NaRuO3 (R-3c, No. 167); DFT (LDA); magnetization M: 0.00 Bohr magnetons per atom
D03 Fe3Ga, at 4 GPa; hybrid DFT (HSE06); magnetization M: 2.17 Bohr magnetons per atom
NbVRh4Sn2 (Cmmm, No. 65); hybrid DFT (HSE06) (remark: not the ground state); magnetization M: 0.27 Bohr magnetons per atom
ZrCoNiSi2 (I-4m2, No. 119); HISS; magnetization M: 0.33 Bohr magnetons per atom
Ni4Ag (R-3m, No. 166); hybrid DFT (HSE06); magnetization M: 0.70 Bohr magnetons per atom
VRuAuZn (F-43m, No. 216); EV93; magnetization M: 0.40 Bohr magnetons per atom
hexagonal gadolinium oxide; hybrid DFT (HSE06); magnetization M: 2.80 Bohr magnetons per atom
La2NiCuC (P4/mmm, No. 123), on the lattice of La2NiZnC; hybrid DFT (HSE06); magnetization M: 0.12 Bohr magnetons per atom
KCoO2 (P4/nmm, No. 129), -1% biaxial strain in the (001) plane; B3LYP (remark: not the ground state); magnetization M: 1.00 Bohr magnetons per atom
TiCrIr6 (P4/mmm); WC; magnetization M: 0.08 Bohr magnetons per atom
MnSeF (P3m1, No. 156); DFT (r2SCAN); magnetization M: 1.33 Bohr magnetons per atom
B2 CoHf (Pm-3m, No. 221); DFT (r2SCAN) (remark: not the ground state); magnetization M: 0.49 Bohr magnetons per atom